Simulation summary

Task: estimate the PET-OMAD-S (machine-learned potential) result for Nb1 Pd1 Si3 Ti2 V1 [Pmm2, orthorhombic] (superlattice with 1/1 periodicity) (remark: doubtful: it relaxed to a cell whose proportions differ from the given one's by over 8%).
Answer: formation enthalpy -0.55 eV per atom

Q: What does PBE give for ordered PtGe0.25Si0.75 [Pm, monoclinic]?
A: The formation enthalpy is -0.62 eV per atom.

Task: estimate the PBE result for LaLu2AlO6 [R3] (remark: doubtful: it includes the strain energy of another functional's geometry).
Answer: formation enthalpy -3.18 eV per atom

Q: What does PBE+D3(BJ) give for Cd1 Hg2 S6 Zn3 [Cm, monoclinic] (remark: doubtful: it includes the strain energy of another functional's geometry)?
A: The formation enthalpy is -0.61 eV per atom.

Task: estimate the MACE-MPA-0 (machine-learned potential) result for Hf3Zr3C2N2 [R3] (2 + 2 superlattice).
Answer: formation enthalpy -1.13 eV per atom

Q: What does PBEsol give for Cd1 Mg2 S2 Se2 Zn1 [Cm, monoclinic] (superlattice with 4/4 periodicity)?
A: The formation enthalpy is -0.90 eV per atom.

Task: estimate the PBE result for C1 Nb1 Ti1 [P3m1, trigonal].
Answer: formation enthalpy -0.59 eV per atom

Task: estimate the PBE result for ordered W0.5Mo0.5Se2 [P-6m2, hexagonal] (remark: doubtful: it includes the strain energy of another functional's geometry).
Answer: formation enthalpy -0.58 eV per atom

Task: estimate the r2SCAN result for Ge2 Si1 Ti1 [P-4m2, tetragonal] (superlattice with 3/3 periodicity) (remark: doubtful: it includes the strain energy of another functional's geometry).
Answer: formation enthalpy 0.23 eV per atom

In experiments on PdBr2 (P21/c), the formation enthalpy is -104.2 kJ/mol (298 K).
Q: What does PBE+rVV10L give for PdBr2 [C2/c] (remark: doubtful: it includes the strain energy of another functional's geometry)?
A: The formation enthalpy is -0.47 eV per atom.

Task: estimate the r2SCAN result for C1 Hf4 N3 [C2/m, monoclinic].
Answer: formation enthalpy -1.84 eV per atom

Q: What does LAK give for SrPdPt [P-4m2] (2 + 2 superlattice) (remark: doubtful: it includes the strain energy of another functional's geometry)?
A: The formation enthalpy is -0.78 eV per atom.

Task: estimate the PBEsol result for Li2 Rb2 S1 Se1 [P4mm, tetragonal] (superlattice with 1/1 periodicity).
Answer: formation enthalpy -1.21 eV per atom

Task: estimate the r2SCAN+SOC result for Ge2 Si2 W1 Zr1 [Amm2, orthorhombic] (remark: doubtful: it includes the strain energy of another functional's geometry).
Answer: formation enthalpy -0.14 eV per atom

Task: estimate the SevenNet-0 (machine-learned potential) result for B2 Co1 Fe1 [Pmn2_1, orthorhombic].
Answer: formation enthalpy -0.41 eV per atom

Q: What does LDA give for ordered Ta0.5Nb0.5N [P-6m2, hexagonal] (remark: doubtful: it includes the strain energy of another functional's geometry)?
A: The formation enthalpy is -1.61 eV per atom.

Task: estimate the r2SCAN result for As2 Ca2 O1 Sr2 [Cmm2, orthorhombic] (superlattice with 2/2 periodicity).
Answer: formation enthalpy -1.89 eV per atom

Task: estimate the PBEsol result for Al1 N3 Y2 [P-3m1, trigonal] (remark: doubtful: it includes the strain energy of another functional's geometry).
Answer: formation enthalpy -1.53 eV per atom

Task: estimate the PET-OMat-S (machine-learned potential) result for Br1 Cl1 Cs1 I1 Sn1 [Pmm2, orthorhombic] (superlattice with 2/2 periodicity).
Answer: formation enthalpy -1.34 eV per atom

Q: What does LDA give for Br1 I1 P2 Zn4 [P3m1, trigonal] (superlattice with 1/1 periodicity)?
A: The formation enthalpy is -0.41 eV per atom.

Task: estimate the PBEsol result for Au1 Li1 Mg2 [R-3m, rhombohedral] (superlattice with 2/2 periodicity).
Answer: formation enthalpy -0.40 eV per atom

Q: What does PBE+D3(BJ) give for SrCaH4 [P4/mmm] (1 + 1 superlattice)?
A: The formation enthalpy is -0.57 eV per atom.

Q: What does PBEsol give for Nb1 Sb2 [C2/m, monoclinic]?
A: The formation enthalpy is -0.33 eV per atom.

Task: estimate the PET-OMat-S (machine-learned potential) result for Au1 Pt1 [P-6m2, hexagonal].
Answer: formation enthalpy 0.04 eV per atom

Q: What does r2SCAN+rVV10 give for a sheet of SbBiSeTe2?
A: The formation enthalpy is -0.21 eV per atom.

Q: What does PBE give for S2 Sc1 Tl1 [R-3m, rhombohedral]?
A: The formation enthalpy is -1.37 eV per atom.

Task: estimate the rSCAN result for As1 Mo1 P2 Sb1 W1 [Cm, monoclinic] (superlattice with 1/1 periodicity).
Answer: formation enthalpy -0.14 eV per atom

Task: estimate the MACE-MPA-0 (machine-learned potential) result for Bi1 Li1 O6 Sn1 Ti1 [R3, rhombohedral] (superlattice with 2/2 periodicity).
Answer: formation enthalpy -2.13 eV per atom

Q: What does LAK give for Al1 As3 Ga1 In1 [Pc, monoclinic] (superlattice with 2/2 periodicity) (remark: doubtful: it includes the strain energy of another functional's geometry)?
A: The formation enthalpy is -0.48 eV per atom.

Task: estimate the LDA result for Mo1 Nb1 Se4 [Cm, monoclinic] (remark: doubtful: it includes the strain energy of another functional's geometry).
Answer: formation enthalpy -0.79 eV per atom

Q: What does PET-MAD-S 1.6 (machine-learned potential) give for Ag5 Cu1 In2 [Pmm2, orthorhombic]?
A: The formation enthalpy is -0.01 eV per atom.

Q: What does PBEsol give for SnPbGeSi [P-4m2] (4 + 4 superlattice)?
A: The formation enthalpy is 0.22 eV per atom.